bare Ir(111), surface Ir atom (bonded to 9 Ir, and to O and Ru of the adsorbate; 0.1 Å above the adsorbate-free surface's top heavy atom) beside reacted RuO4 (split into O3Ru (on Ir) and O (on Ir)), coverage 0.98 per nm² by PBEsol ΔSCF on r2SCAN+rVV10 geometries (remark: its lab check passed, but had no case like this; other products may be lower) → Ir 4f7/2 core-electron binding energy (CEBE) from E_F on a scale anchored to one measured line 60.71 eV, E_B(Ir 4f7/2) − E_B(substrate Ir 4f7/2) -0.09 eV